BiTiZr₂ in I4/mcm | r²SCAN | D_calc: 8.21 g/cm3 | energy relative to the most stable decomposition products: 5 meV atom⁻¹ | cohesion energy: 4.90 eV atom⁻¹ | electronic DOS g(E_F): 0.66 per eV per atom
BiCsMoSe₅ in P4/nmm | r²SCAN | D_calc: 5.83 g/cm3 | energy relative to the most stable decomposition products: 346 meV atom⁻¹ | cohesion energy: 3.06 eV atom⁻¹ | electronic DOS g(E_F): 0.18 per eV per atom
Li3MnBiTe in R-3m | r2SCAN+rVV10 | magnetisation with non-collinear order allowed: 0.00 T | net magnetic moment per magnetic atom with unconstrained spin directions: 0.00 Bohr magnetons
Rb2PuCl6 in Fm-3m | HSEsol | largest atom-resolved magnetic moment: 3.96 Bohr magnetons | saturation magnetisation μ_0M_s: 0.00 T | FM stabilisation energy against the most favourable competing order: -1 meV per magnetic atom
AlS₃Ti in R32, ISPIN = 1 | r2SCAN+rVV10 | formation energy: -1.3 eV atom⁻¹
Mn₂RhTi in P4/nmm | r²SCAN | net spin moment: 0.0 Bohr magnetons per atom
ScGa4N5 in Pmn21 | r²SCAN | calculated direct band gap: 1.11 eV
black As | r2SCAN+rVV10 | net spin moment: 0.0 Bohr magnetons per atom